Simulation summary

Si, complex formed by an Au substitutional and Fe at an interstitial site, charge +1, spin 1, about Cs symmetry, nucleus: Si with 4 Si at 2.35 to 2.36 Å, 4.94 Å from the atom with the most spin / DD-PBE0 on HSE06 geometries (remark: may be spin-contaminated; the isotropic part lacks core polarization) / isotropic ²⁹Si hyperfine coupling a 7.45 MHz / axial ²⁹Si hyperfine coupling b (A∥ = a + 2b) 1.26 MHz